We ran SG4 on a (110) slab of Rh-In-Bi compound RhInBi (space group F-43m) (16.0 Å slab) and found that its N(E) within ~0.2 eV of EF is 0.496 states/eV per atom.
We ran DFT-HSE06 on Pb substituting for Al (site 1 of 5) in Al5PSb4 (space group R3m) (1 in 20) (remark: doubtful) and found that its net spin magnetic moment per cell is 0.500 μB and its highest spin moment of any atom is 0.074 μB.
We ran DFT-HSE06 on a neutral V_Sn center (site 1 of 2) in ordered Cd1.5Zn0.5SnO4 (space group Pm) (calculated in a cell of 28 atoms) (remark: doubtful) and found that its calculated maximum gap around the Fermi energy is 0.741 eV.
We ran DFT-PBEsol on a (110) slab of Pd-Au-Ag-In compound Pd2AuAg2In2 (space group C2/m) (11.3 Å slab) and found that its surface energy γ is 1.19 J m⁻².
We ran r²SCAN+rVV10 on a (110) slab of Sr-Sc-Ni compound SrSc4Ni5 (space group P4/mmm) (9.0 Å slab) and found that its N(E) within ~0.2 eV of EF is 0.647 states/eV per atom.
When the calcium magnesium selenide Ca2MgSe3 (space group Immm) is calculated with DFT-PBEsol, the isotropic aggregate VS is 2.967 km/s and the elastic Debye temperature θD is 341.2 K.
We ran HSE06+D3(BJ) on a nanosheet of AgSb2Te4 (space group R-3m) (1-layer slab) (remark: doubtful: it includes the strain energy of another functional's geometry) and found that its formation energy is 0.00 eV per atom.
When the (100) surface of Ca3Pd (space group Pnma) (7.7 Å film) is calculated with DFT-r2SCAN, the mean nearest-neighbor separation is 3.024 Å, the slab thickness between the outermost nuclei is 6.082 Å and the smallest interatomic separation is 2.920 Å.
We ran rev-vdW-DF2 on a Hf_Ta center (next to 8 Ta) in Ta-Mo compound Ta7Mo (space group C2/m) (substituted fraction x = 1/28) (remark: doubtful: it includes the strain energy of another functional's geometry) and found that its ΔE_sub is 0.38 eV.
In experiments on bulk SiSe2 (phase not stated), the band gap is 2.4 eV. When a sheet of SiSe2 (space group P-4m2) (2 layers) is calculated with LDA+SOC, the calculated VBM–CBM gap is 0.94 eV.
When the platinum palladium antimonide Pt9Pd2Sb (space group P4/mmm) is calculated with DFT-HSE06, the N(E) within ~0.4 eV of EF is 0.871 states/eV per atom.
When the (10-10) surface of HCoO2 (space group R-3m) (4.1 Å film) is calculated with DFT-r2SCAN, the workfunction is 6.38 eV.